DFT results

compound & symmetry & case & method & remark & result & experiment \\
\hline
Ge3Te2Se & Cm, no. 8 & - & r²SCAN+D4 & - & net spin moment 0.00 μB/atom & - \\
Mn3Fe2O2F8 & P4_2/mnm, no. 136 & - & r²SCAN+U & - & calculated density 4.20 g/cm3; decomposition energy (negative if stable) 30 meV/atom & - \\
Ca3La2Ge3 & P6_3/mcm, no. 193 & - & r2SCAN & - & calculated density 4.26 g/cm3; decomposition energy (negative if stable) 47 meV/atom; cohesive energy of the solid 4.00 eV/atom; D(EF) 0.12 per eV per atom & - \\
Co2Ni & C2/c & - & r2SCAN & - & net spin moment 1.47 μB/atom & - \\
Ba2Mn2SbAs3 & Imm2, no. 44 & - & r²SCAN+rVV10 & - & maximum magnetic moment on an individual atom 3.97 μ_B; Js 0.00 T; energy of the lowest non-ferromagnetic order relative to the ferromagnetic state -432 meV per magnetic atom & - \\
Ba3Cu2Te4 & I-42d, no. 122 & - & PBE & - & computed direct gap Eg^dir 1.01 eV & - \\
V4Sb2H & I4/mmm, no. 139 & - & r2SCAN & - & cell volume per atom 15.8 Å^3/atom & - \\
HgSc2Se4 & P-3m1, no. 164 & - & r²SCAN+rVV10 & - & G-modulus 10 GPa; modulus of elasticity 29 GPa & - \\
ThMnCuGe2 & P4/nmm, no. 129 & - & r2SCAN & - & maximum magnetic moment on an individual atom 3.52 μ_B; Js 0.00 T; magnitude of the spin polarisation P at the Fermi energy 0.0 %; energy of the lowest non-ferromagnetic order relative to the ferromagnetic state -46 meV per magnetic atom & - \\
MoOsIr & P2_1/m, no. 11 & - & r2SCAN & - & calculated density 18.27 g/cm3; decomposition energy (negative if stable) -12 meV/atom; D(EF) 0.58 per eV per atom & - \\
MnCo & Pm-3m, no. 221 & - & PBE & - & calculated density 8.14 g/cm3; cohesive energy of the solid 4.47 eV/atom; D(EF) 0.82 per eV per atom & - \\
Mg5GeAs2 & R-3m, no. 166 & - & HSE06 & - & computed bandgap energy 0.98 eV & - \\
Zr3Ir3Bi2Sb & Imm2, no. 44 & - & r²SCAN+D4 & - & cell volume per atom 21.7 Å^3/atom & - \\
europium(II) metaborate & C2/c, no. 15 & - & r2SCAN & the magnetic order is undecided & maximum magnetic moment on an individual atom 6.76 μ_B; Js 0.96 T; energy of the lowest non-ferromagnetic order relative to the ferromagnetic state 0.0 meV per magnetic atom & - \\
CeSeSI2 & C2/m, no. 12 & - & HSE06 & - & computed direct gap Eg^dir 1.62 eV; computed fundamental gap including spin–orbit effects 1.48 eV & - \\
silver tetrafluoroaurate & P4/mcc, no. 124 & - & HSE06 & - & net spin moment 0.00 μB/atom & - \\
CN2S2F2 & Fmm2, no. 42 & - & r²SCAN+D4 & - & ΔEf -0.34 eV/atom & - \\
nonacobalt octasulfide & Fm-3m, no. 225 & - & r2SCAN & - & calculated density 5.70 g/cm3; cohesive energy of the solid 4.32 eV/atom; D(EF) 0.30 per eV per atom & density 5.34 g/cm³ (pentlandite, X-ray cell), cohesive energy 4.23 eV per atom \\
CrVOF5 & P2_1, no. 4 & - & PBE & - & maximum magnetic moment on an individual atom 2.27 μ_B; Js 0.00 T; energy of the lowest non-ferromagnetic order relative to the ferromagnetic state -5 meV per magnetic atom & - \\
CrB2O4 & P2_1/c, no. 14 & - & r²SCAN+U & - & cell volume per atom 10.8 Å^3/atom & - \\
Y4MnCr3O14 & R-3m, no. 166 & - & r²SCAN+U & - & cell volume per atom 11.2 Å^3/atom & - \\
Pb2TiO3(CO3) & R-3, no. 148 & - & r2SCAN & - & net spin moment 0.00 μB/atom & - \\
Cs2AgBaCl6 & Fm-3m & - & r2SCAN & - & cell volume per atom 34.5 Å^3/atom & - \\
NaTlF4 & P3, no. 143 & - & HSE06 & - & computed bandgap energy 4.21 eV & - \\
Li10Mn8Ni9Ge9 & I-4m2, no. 119 & - & r2SCAN & - & calculated density 6.26 g/cm3; decomposition energy (negative if stable) 74 meV/atom; cohesive energy of the solid 3.57 eV/atom; D(EF) 0.28 per eV per atom & - \\
Zr6Pt16Si7 & Fm-3m, no. 225 & compare: mixture & LDA & - & V0 (LDA) 15.26 Å^3/atom; energy of formation ΔEf (DFT-LDA) -1.022 eV/atom & - \\
AcSbTe & Pnma, no. 62 & - & r²SCAN+rVV10 & - & computed direct gap Eg^dir 0.80 eV & - \\
Mg2Ti2C & P-3m1, no. 164 & - & r2SCAN & - & ΔEf -0.45 eV/atom & - \\
TiCrGe & P-62m & - & r2SCAN & - & calculated density 6.34 g/cm3; decomposition energy (negative if stable) 8 meV/atom; cohesive energy of the solid 4.46 eV/atom; D(EF) 0.42 per eV per atom & - \\
CdNbO3 & R-3c & no spin & r2SCAN & - & ΔEf -2.14 eV/atom & - \\
Cs2BeCo2Se4 & P4_2/nnm, no. 134 & - & r2SCAN & - & ΔEf -0.86 eV/atom & - \\
NaLiCrO4 & I-4, no. 82 & - & PBE & - & net spin moment 0.00 μB/atom & - \\